rev-vdW-DF2 run on CH3CH(CH3)CH(CH3)CH3 adsorbed on Al-terminated RuAl(100) finished: d_max(C-C) within the adsorbate = 1.54 Å
rev-vdW-DF2 run on CH3CH(CH3)CH2CH(CH3)CH3 adsorbed on Ru(10-15) finished: d_max(C-C) within the adsorbate = 1.54 Å
rev-vdW-DF2 run on CH(CH3)CH2CH2CH2CH2CH2 ring adsorbed on Mo(110) finished: d_max(C-C) within the adsorbate = 1.53 Å
rev-vdW-DF2 run on Ti(CH3NCH2)(N(CH3)2)2Cp adsorbed on Al-terminated Al3Ti(110) finished: d_max(C-C) within the adsorbate = 1.42 Å
rev-vdW-DF2 run on TaCp(CO) adsorbed on Si-terminated TaSi2(10-12) (remark: the surface itself rearranges) finished: d_max(C-C) within the adsorbate = 1.43 Å, length of the Ta–O bond in the adsorbed state = 2.12 Å, length of the C–O bond in the adsorbed state = 1.39 Å
rev-vdW-DF2 run on Ir(CH2CHCH2)(CO)3 adsorbed on Si-terminated IrSi(011) (axes b < a < c) finished: d_max(C-C) within the adsorbate = 1.51 Å, longest C–O bond in the adsorbed species = 1.30 Å
rev-vdW-DF2 run on Sc(CH3CH(CH2)CH3)Cl2(ads) on Al3Sc(111) (Al/Sc termination) finished: d_max(C-C) within the adsorbate = 1.54 Å, length of the Sc–H bond in the adsorbed state = 2.22 Å, longest Sc–Cl bond in the adsorbed species = 2.55 Å
rev-vdW-DF2 run on Si(CH3)(OC(CF3)(CHC(CF3)(O))) adsorbed on Ir(111) finished: d_max(C-C) within the adsorbate = 1.56 Å, longest C–F bond in the adsorbed species = 1.37 Å